Simulation summary

compound	space group	case	theory	remark	result
NbMo3S3Se5	Cm	neutral Se vacancy (site 5 of 5), 24-atom cell	GFN1-xTB (tight binding)	doubtful: it relaxed to a cell whose proportions differ from the given one's by over 8%	density of states within about 0.4 eV of the Fermi level 0.463 states/eV per atom
NbW8	I4/mmm	-	TPSS	-	density of states within about 0.4 eV of the Fermi level 0.421 states/eV per atom
Sc2ZnAl3	Pmm2	neutral Zn vacancy, 36-atom cell	DFT (PBEsol)	-	density of states within about 0.4 eV of the Fermi level 0.554 states/eV per atom
Ti2Ag	I4/mmm	substitutional Si impurity at the Ti site, 1 in 18	DFT (LDA)	-	density of states within about 0.4 eV of the Fermi level 0.844 states/eV per atom
Ba2ZnSi3	Fmmm	neutral Si vacancy (site 2 of 2), 24-atom cell	DFT (PBEsol)	-	density of states within about 0.4 eV of the Fermi level 0.507 states/eV per atom
ordered Nb2In0.5Ga0.5B	P-6m2	neutral Ga on the In site, 32-atom cell	DFT (PBEsol)	-	density of states within about 0.4 eV of the Fermi level 0.324 states/eV per atom
NiAu5In4	P-1	Ga substituting for In (next to 4 Au and 2 Ni), 1 in 12	DFT (r2SCAN)	-	density of states within about 0.4 eV of the Fermi level 0.378 states/eV per atom
CaGa4	P-1	-	DFT (PBEsol)	-	density of states within about 0.4 eV of the Fermi level 0.225 states/eV per atom
ordered Mo0.5W0.5Rh3Al2	I4/mmm	-	hybrid DFT (HSE06)	-	density of states within about 0.4 eV of the Fermi level 0.236 states/eV per atom; highest zone-centre vibration of the computed cell 402.8 cm⁻¹; energy of mixing from WRh3Al2 and MoRh3Al2 in the P4/mmm structure -2.313 meV/atom
La4SbSe3	Pmmm	-	r2SCAN+D3(BJ)-ATM	-	density of states within about 0.4 eV of the Fermi level 0.570 states/eV per atom
Ag2CuAl4	R3m	substitutional Sn impurity at the Al site (next to 3 Ag, 6 Al and 3 Cu), 1 in 16	r2SCAN+rVV10	-	density of states within about 0.4 eV of the Fermi level 0.315 states/eV per atom
RuNi3SiGe	Pm	-	DFT (r2SCAN)	-	density of states within about 0.4 eV of the Fermi level 0.606 states/eV per atom; energy of mixing from RuNi3Ge2 and RuNi3Si2 in the Pmc21 structure 3.238 meV/atom
W4Ni3	P1	-	WC	-	density of states within about 0.4 eV of the Fermi level 0.905 states/eV per atom
YPt5Pd2	Pbam	substitutional Li impurity at the Pd site, 1 in 8	DFT (PBEsol)	-	density of states within about 0.4 eV of the Fermi level 0.949 states/eV per atom
La6NO5	C2/m	neutral O vacancy (site 2 of 3), 36-atom cell	HISS	-	density of states within about 0.4 eV of the Fermi level 0.343 states/eV per atom
NiSiP2	P3m1	Sn substituting for Si, 11.1% Sn	HISS	doubtful: this method may have relaxed the cell to another structure than the given one	density of states within about 0.4 eV of the Fermi level 0.168 states/eV per atom